DFT results

Si→P substitution at the coincident-site-lattice interface of C54 TiSi2(001) and TaN(0001) (WC type, Ta-terminated), one solute per 1.38 nm² of interface, 7:19 surface-cell match, rotation angle 4.2°, TaN under -1.2% and -1.8% in-plane strain, a shortest, c longest
functional: DFT-r2SCAN
remark: not checked against measurements; an idealized interface, with no sites tried inside the TaN; the host has moments that may be an artifact; the conductor would break within itself first
free-surface segregation energy from a substitutional site in bulk TiSi2 (negative if bound) (solute on the TaN fracture surface): -1.59 eV